{"formula": "ZnAs2", "sg": "#96", "case": "(0 0 1) facet, 4.8 Å thick film", "xc": "HSEsol", "calculated band gap [eV]": 1.93, "expt.": "bulk ZnAs2 (P21/c): band gap = 0.9 eV (298 K)"}
{"formula": "Ag7Pd2", "sg": "#162", "xc": "DFT-PBEsol", "shear modulus (Hill average) [GPa]": 40.02, "Young's modulus (Hill average) [GPa]": 109.3, "elastic constant C11 [GPa]": 206.2, "elastic constant C12 [GPa]": 108.7, "elastic constant C13 [GPa]": 93.29, "elastic constant C33 [GPa]": 220.0}
{"formula": "AlGaPSb", "sg": "#156", "case": "neutral point defect Ga_P (site 1 of 3), simulation box of 48 atoms", "xc": "DFT-r2SCAN", "mean outward shift of the defect site's first shell of neighbours [Å]": 0.021, "largest shift of a host atom [Å]": 0.075}
{"formula": "Zn4S3Te", "sg": "R3m", "xc": "B3LYP", "calculated widest gap near the Fermi level [eV]": 1.503, "calculated gap between filled and empty levels [eV]": 1.503}
{"formula": "Rh2K2SeS3", "sg": "#8", "xc": "DFT-PBEsol", "formation energy [eV per atom]": -0.80}
{"formula": "AgYCa2Se4", "sg": "#10", "case": "point defect As_Se (next to 2 Ag, 3 Ca and 1 Y), on 1 of 16 sublattice sites", "xc": "r2SCAN+rVV10", "calculated widest gap near the Fermi level [eV]": 0.504, "calculated gap between filled and empty levels [eV]": 0.000}
{"formula": "MgZn2O3", "sg": "Fmmm", "xc": "MACE-MPA-0 (machine-learned potential)", "volume [Å³ per atom]": 10.0}
{"formula": "UCaO4", "sg": "R-3m", "case": "neutral Ca vacancy, 24-atom cell", "xc": "PBEsol+SOC", "remark": "doubtful: the moment doesn't fit the electron count, so bands are partly filled on this k-mesh", "net spin moment of the cell [μB]": 0.989, "largest spin moment on one atom [μB]": 0.092, "largest orbital moment on one atom, in size [μB]": 0.026}
{"formula": "BeMgSe2", "sg": "#122", "case": "(1 1 0) facet, 8.0 Å thick film", "xc": "MS1", "electron affinity [eV]": 2.61}
{"formula": "V3Ta3SiGe2", "sg": "#189", "xc": "SevenNet-l3i5 (machine-learned potential)", "elastic constant C44 [GPa]": 86.47, "highest zone-centre vibration of the computed cell [cm⁻¹]": 354.1, "energy of mixing from TaVGe and TaVSi in the P-62m structure [meV/atom]": -22.74, "Poisson's ratio (Hill average)": 0.346, "longitudinal speed of sound in a polycrystal [km/s]": 4.878, "transverse speed of sound in a polycrystal [km/s]": 2.368}
{"formula": "Ru3Ta2Si2", "sg": "#160", "case": "neutral point defect Si_Ru (site 1 of 3), simulation box of 28 atoms", "xc": "DFT-HSE06", "remark": "doubtful", "net spin moment of the cell [μB]": 2}
{"formula": "Pd3Ti", "sg": "#139", "case": "(1 0 0) facet, 7.7 Å thick film", "xc": "DFT (LDA)", "remark": "doubtful: it includes the strain energy of another functional's geometry", "surface energy [J/m²]": 2.44}